Simulation summary

Crystal; Symmetry; Case; Method; Energy relative to the unstrained cell [meV/atom]; Mean in-plane stress, positive in tension [GPa]
Ba2TiTaO6; P4/mmm; +1% biaxial strain in the (001) plane, other dimensions held; MACE-MPA-0 (machine-learned potential); 3.239; 3.664